{"compound": "amorphous InGaZnO4", "system": "O atom (bonded to 3 In and 1 Zn; 3.35 Å from the defect) at interstitial H (charge -1; as a hydroxyl; nearest metals Ga at 2.4 Å, In at 2.6 Å, Ga at 2.7 Å, Zn at 2.8 Å and In at 3.3 Å)", "method": "LAK on r2SCAN geometries", "remark": "such values missed their lab check; a learned potential made the glass; it may ionize in a larger cell; metals trap two of the electrons, and in HSE06 such forms are almost never as stable as charge +1", "quadrupole coupling C_Q of ¹⁷O [MHz]": 3.57}